DFT results

When AlB$_{3}$P$_{4}$ (P$\bar{4}$3m) (+1.5% [111] uniaxial strain, lateral dimensions fixed) is calculated with DFT (PBEsol) (remark: without LO-TO splitting), the top optical phonon is 690 cm⁻¹.
We ran DFT (PBE) on PbGeS$_{4}$ (Cmmm) (remark: without LO-TO splitting) and found that its top optical phonon is 303 cm⁻¹.
When ZrTaW2Mo4 (R-3m) is calculated with PET-OMat-S (machine-learned potential) (remark: without LO-TO splitting), the top optical phonon is 243 cm⁻¹.
In the lab, Se (P3121) shows a highest zone-centre phonon of 237 cm⁻¹ (trigonal, A1 Raman). When trigonal Se is calculated with PW91 (remark: without LO-TO splitting), the top optical phonon is 221 cm⁻¹.
When AuLi$_{2}$AsSe$_{4}$ (P$\bar{4}$2m) (with the lattice vectors of AuLi$_{2}$AsS$_{4}$) is calculated with DFT (PBEsol) (remark: without LO-TO splitting), the top optical phonon is 480 cm⁻¹.
We ran DFT (r2SCAN) on a 2D slab of Mo$_{2}$Te$_{3}$S (remark: without LO-TO splitting) and found that its top optical phonon is 375 cm⁻¹.
When α′-Ag3In (Pm-3m) (-0.8% biaxial strain in the (111) plane) is calculated with DFT (PBE) (remark: without LO-TO splitting), the top optical phonon is 143 cm⁻¹.
When Al$_{2}$PAs (Pmn2$_{1}$) is calculated with DFT (PBEsol) (remark: without LO-TO splitting), the top optical phonon is 418 cm⁻¹.
We ran rev-vdW-DF2 on Al2NP (P-3m1) (remark: without LO-TO splitting) and found that its top optical phonon is 490 cm⁻¹.
When Pb4SnTe5 (I4/mmm) is calculated with DFT (PBEsol) (remark: without LO-TO splitting), the top optical phonon is 109 cm⁻¹.
When TiAl (Cmmm) is calculated with PET-OMAD-S (machine-learned potential) (remark: without LO-TO splitting), the top optical phonon is 307 cm⁻¹.
We ran rigid-ion Morse (force field) on TiSiO$_{4}$ (P6$_{3}$mc) (remark: without LO-TO splitting) and found that its top optical phonon is 1058 cm⁻¹.